Simulation summary

| Compound | Case | Method | Remark | Result |
|---|---|---|---|---|
| quartz-type germanium dioxide (0001) covered by rhodium (111) | - | r²SCAN+rVV10 with HSE06 band edges | - | electron barrier 0.58 eV |
| zinc indium selenide (100) [I-4]/barium titanate (100) [Amm2] heterojunction | - | r²SCAN+rVV10 with HSE06 band edges | - | valence offset (film less substrate) 0.23 eV; conduction offset (film less substrate) -1.47 eV |
| AuCu on 6H-SiC(000-1) | - | r²SCAN with HSE06 band edges | this method failed its lab check | electron barrier 0.94 eV; hole barrier 1.97 eV |
| LaAsTe (100) [Pnma]/aluminum fluoride (10-11) [R-3c] | - | r²SCAN+rVV10 | - | work of separation 0.68 J/m²; shortest distance across 2.57 Å; interface dipole -2.49 eV |
| PrSF (001) [P4/nmm]/cadmium telluride (100) [F-43m] heterojunction | - | r²SCAN+rVV10 with HSE06 band edges | 4f levels left out | valence offset (film less substrate) -1.66 eV; conduction offset (film less substrate) -0.88 eV |
| Ta host with Au solute at T = 650 K | - | DFT-r2SCAN | - | free energy of segregation to grain boundaries -0.490 eV; segregation energy at the deepest site -0.345 eV; volume added per dissolved atom -2.114 Å³ |
| Cu2MgSiS4 (010) [Pmn2_1]/barium ditelluride (100) [I4/mcm] | - | r²SCAN+rVV10 | - | work of separation 0.46 J/m²; shortest distance across 2.54 Å; interface dipole 0.13 eV |
| sulfur replacing silicon at the interface between Ti5Si3(0001) and Si(111) | incorporated dose: 1.95x10^14 at/cm2 | DFT-r2SCAN | another sort of site lies lower; a lone dopant may differ; an idealized interface; this method failed its lab check | shift of the electron barrier (doped less clean) -0.04 eV |
| Cd3Hf on amorphous ZrO2 | - | DFT-r2SCAN | a learned potential made the glass | work function of the parted electrode 3.784 eV; unrelaxed work of separation 1.341 J/m² |
| cobalt aluminate (100) [Fd-3m]/cuprous chromite (1-102) [R-3m] | - | r²SCAN+rVV10 | - | work of separation 2.29 J/m²; shortest distance across 1.77 Å; interface dipole 1.87 eV |
| lead zirconate (001) [Pbam] (distorted by relaxation)/titanium nitride (100) [Fm-3m] | - | r²SCAN+rVV10 | this method missed its lab check | static permittivity of the film's bulk crystal along the normal 89.1; electronic permittivity of the film's bulk crystal along the normal 5.72 |
| Se occupying the Si site at the SiO2/Si(001) boundary, abrupt model | incorporated dose: 1.69x10^14 at/cm2 | DFT-r2SCAN | another sort of site lies lower; energies inside the oxide are probably several eV too high; a lone dopant may differ; an idealized interface; this method failed its lab check | energy relative to the main interface site (in place of O, in the interior of SiO2) -0.86 eV; energy relative to the main interface site (in place of Si, in the interior of SiO2) 7.54 eV |
| zirconium silicon telluride/gallium selenide monolayer contact | - | r²SCAN+rVV10 | - | unrelaxed work of separation 0.237 J/m²; spacing 3.642 Å; work function of the contact 4.904 eV; change of vacuum level on adding the sheet -0.036 eV |
| AlTi4N3 (0001) [P6_3/mmc]/Sr4P2O (001) [I4/mmm] contact | - | r²SCAN+rVV10 with HSE06 band edges | this method failed a lab check: a barrier's change between two metals on one substrate | electron barrier -0.13 eV; hole barrier 2.03 eV |
| crystalline Zr3Mg on amorphous ZrO2 | - | DFT-r2SCAN | a learned potential made the glass; this method failed its lab check | effective work function 3.538 eV |
| molybdenum dioxide (010) covered by cadmium (0001) | - | r²SCAN+rVV10 | this method failed its lab check | work of separation 0.67 J/m²; work of adhesion (at most twice the metal's surface energy) 0.67 J/m² |
| P63/mcm Mn5Ge3(10-10) on C2/m TaSb2(001) | - | r²SCAN+rVV10 | - | work of separation 2.57 J/m²; shortest distance across 2.52 Å; contact potential 1.07 eV |
| Zr3Ir/a-HfO2 | - | DFT-r2SCAN | a learned potential made the glass; this method failed a lab check: effective work function on HfO₂ | effective work function 3.517 eV |
| VSi2 on Si(001), with segregated Pt | - | DFT-r2SCAN | - | interface energy 1.26 J/m² |
| thulium (10-11) [P6_3/mmc]/cobalt distannide (100) [I4/mcm] | - | r²SCAN+rVV10 | - | work of separation 2.82 J/m²; shortest distance across 2.70 Å; contact potential -1.11 eV |
| RuAl(110) on In2O3(110) (bixbyite structure) | - | r²SCAN+rVV10 with HSE06 band edges | the interface didn't stay intact | electron barrier -0.43 eV |
| Ag2ZnSiS4 (010) [Pc]/bismuth oxytelluride (101) [I4/mmm] heterojunction | - | r²SCAN+rVV10 with HSE06 band edges | - | valence offset (film less substrate) -0.95 eV |
| BaAg5 (0001) [P6/mmm]/cadmium sulfide (11-20) [P6_3mc] | - | r²SCAN+rVV10 | this method failed a lab check: work of separation | work of separation 1.10 J/m² |
| KNdS2 (10-14) [R-3m]/zirconia (110) [Pca2_1] | - | r²SCAN+rVV10 | - | work of separation 0.94 J/m²; shortest distance across 2.25 Å; interface dipole 0.41 eV |
| Hg0.125Zn0.6875Cd0.1875S/Ge on Ge(110) | - | HSE06 + SOC | this method failed a lab check: barrier for electrons | electron barrier from the first layer into the second 0.357 eV |
| hafnium (0001) [P6_3/mmc]/BST50 (100) [I4mm] [perovskite (110)] | - | r²SCAN+rVV10 | - | shortest distance across 2.09 Å; interface dipole 0.85 eV |
| F-43m BAs(100) on P42/mnm RuIn3(001) | - | r²SCAN+rVV10 | - | work of separation 2.39 J/m²; shortest distance across 2.36 Å; interface dipole 1.08 eV |
| tungsten (110) [Im-3m]/Pd2Ge (10-10) [P-62m] | - | r²SCAN+rVV10 | - | work of separation 4.14 J/m²; shortest distance across 2.58 Å; contact potential 0.32 eV |
| crystalline TiAlC2/a-HfO2, with 2 O/nm² at the interface | - | r²SCAN with HSE06 band edges | a learned potential made the glass; doubtful | hole barrier 4.535 eV |
| interface of lead titanate with NaSb0.75Nb0.25O3, (001) orientation, at the in-plane lattice constant of NaSb0.75Nb0.25O3 | - | a dielectric-dependent hybrid + SOC | - | hole barrier from the first layer into the second 2.103 eV; calculated first layer's gap 2.259 eV; calculated second layer's gap 4.667 eV |
| tetraindium triselenide (010) [Pnnm]/neodymium disulfide (100) [P2_1/c] heterojunction | - | r²SCAN+rVV10 with HSE06 band edges | 4f levels left out | valence offset (film less substrate) 0.83 eV; conduction offset (film less substrate) 0.44 eV |
| Bi2MoO6 (120) [Pca2_1]/ScAl3N4 (010) [Cm] [wurtzite (11-20)] heterojunction | - | r²SCAN+rVV10 with HSE06 band edges | - | valence offset (film less substrate) -1.44 eV; conduction offset (film less substrate) -3.44 eV |